Calculated properties

We ran r2SCAN+rVV10 on La2CuSbSe5 (space group #62) (remark: without LO-TO splitting) and found that its ω_max(Γ) is 240 1/cm. When MgAl2GeN4 (space group #31) is calculated with r2SCAN (remark: without LO-TO splitting), the ω_max(Γ) is 802 1/cm. We ran r2SCANh on La3N2F3 (space group #12) (remark: without LO-TO splitting) and found that its ω_max(Γ) is 622 1/cm. We ran B3LYP on Ti3SnO8 (space group #12) (remark: without LO-TO splitting) and found that its ω_max(Γ) is 945 1/cm.